DFT results

compound & symmetry & system & lab value & method & result \\
\hline
RuBi4I2 & I4/m & - & - & r2SCAN+rVV10 & calculated density 8.25 g/cc; ΔE vs. competing phases -23 meV atom⁻¹; atomization energy per atom 3.05 eV atom⁻¹ \\
Na3OCl & Pm-3m & - & - & r2SCAN+rVV10 & calculated density 2.28 g/cc; ΔE vs. competing phases 10 meV atom⁻¹; atomization energy per atom 3.19 eV atom⁻¹ \\
Cl$_{6}$N$_{3}$P$_{3}$ & R32 & - & Cl6N3P3 (phase not stated): density 2.18 g/cm³ (293 K) & r2SCAN+D4 & calculated density 1.78 g/cc; ΔE vs. competing phases 42 meV atom⁻¹ \\
B$_{5}$Ru$_{2}$W & P$\bar{6}$m2 & - & - & B3LYP & calculated density 9.56 g/cc \\
H$_{3}$OsY & Cmcm & - & - & DFT-PBEsol & calculated density 9.50 g/cc; density of states at the Fermi level 0.20 per eV per atom \\
Au$_{2}$CaPd$_{4}$Y & P4/mmm & - & - & DFT-r2SCAN & calculated density 11.14 g/cc; atomization energy per atom 4.46 eV atom⁻¹; density of states at the Fermi level 0.169 per eV per atom \\
GaKS$_{2}$ & C2/c & - & - & DFT-r2SCAN & calculated density 2.65 g/cc; ΔE vs. competing phases 56 meV atom⁻¹; atomization energy per atom 3.59 eV atom⁻¹ \\
CuHg$_{4}$ & Im$\bar{3}$m & - & - & DFT-r2SCAN & calculated density 12.16 g/cc; atomization energy per atom 1.10 eV atom⁻¹; density of states at the Fermi level 0.46 per eV per atom \\
CaP3 & P-1 & - & - & r2SCAN+rVV10 & calculated density 2.76 g/cc; ΔE vs. competing phases -34 meV atom⁻¹; atomization energy per atom 3.98 eV atom⁻¹ \\
LiSe & P6$_{3}$/mmc & - & - & DFT-r2SCAN & calculated density 3.69 g/cc; atomization energy per atom 3.04 eV atom⁻¹; density of states at the Fermi level 0.332 per eV per atom \\
H$_{3}$SrTa & Pm$\bar{3}$m & - & - & DFT-PBE & calculated density 7.37 g/cc; ΔE vs. competing phases 410 meV atom⁻¹; atomization energy per atom 3.29 eV atom⁻¹; density of states at the Fermi level 0.61 per eV per atom \\
Li6Mg5In4Cl20 & I4/mmm & - & - & r2SCAN+rVV10 & calculated density 2.84 g/cc; ΔE vs. competing phases 30 meV atom⁻¹; atomization energy per atom 3.48 eV atom⁻¹ \\
stishovite-type BeF$_{2}$ & - & non-spin-polarized & BeF2 (amorphous, vitreous): density 2 g/cm³ & r2SCAN+U & calculated density 3.46 g/cc \\
ordered Hg$_{0.2}$Zn$_{0.8}$Te & Imm2 & - & - & r2SCAN+rVV10 & calculated density 6.23 g/cc; ΔE vs. competing phases 6 meV atom⁻¹; atomization energy per atom 2.45 eV atom⁻¹ \\
MgRa & Pm$\bar{3}$m & - & - & DFT-PBEsol & calculated density 4.88 g/cc; density of states at the Fermi level 0.70 per eV per atom \\
nitronium nitrate (N$_{2}$O$_{5}$) & P6$_{3}$/mmc & - & density 2 g/cm³ (hexagonal, 291 K) & r2SCAN+rVV10 & calculated density 2.27 g/cc; ΔE vs. competing phases 32 meV atom⁻¹; atomization energy per atom 3.58 eV atom⁻¹ \\
TiOsP & P-62m & - & - & DFT-r2SCAN & calculated density 10.77 g/cc; ΔE vs. competing phases 19 meV atom⁻¹; atomization energy per atom 6.31 eV atom⁻¹; density of states at the Fermi level 0.80 per eV per atom \\
AuF$_{8}$LaPb & I$\bar{4}$ & - & - & DFT-r2SCAN & calculated density 4.94 g/cc; atomization energy per atom 4.18 eV atom⁻¹ \\
AlCu$_{2}$OsSi & I4mm & - & - & DFT-r2SCAN & calculated density 9.95 g/cc; ΔE vs. competing phases 61 meV atom⁻¹; atomization energy per atom 5.10 eV atom⁻¹; density of states at the Fermi level 0.24 per eV per atom \\
Ca$_{4}$NiO$_{6}$ & R$\bar{3}$c & - & - & DFT-r2SCAN & calculated density 3.96 g/cc; ΔE vs. competing phases -9 meV atom⁻¹; atomization energy per atom 5.37 eV atom⁻¹ \\
KNa5H5F & C2/m & - & - & r2SCAN+rVV10 & calculated density 1.67 g/cc; ΔE vs. competing phases 33 meV atom⁻¹; atomization energy per atom 2.31 eV atom⁻¹ \\
LiCu2VO4 & I-4 & - & - & DFT-r2SCAN & calculated density 4.69 g/cc; ΔE vs. competing phases 25 meV atom⁻¹; atomization energy per atom 4.93 eV atom⁻¹ \\
H$_{2}$InY$_{2}$ & I4/mmm & - & - & DFT-r2SCAN & calculated density 5.59 g/cc; ΔE vs. competing phases -39 meV atom⁻¹; atomization energy per atom 3.83 eV atom⁻¹; density of states at the Fermi level 0.24 per eV per atom \\
AlHO$_{2}$ & Pmn2$_{1}$ & - & density 3.533 g/cm³ (δ) & DFT-r2SCAN & calculated density 3.53 g/cc; ΔE vs. competing phases 26 meV atom⁻¹; atomization energy per atom 5.37 eV atom⁻¹ \\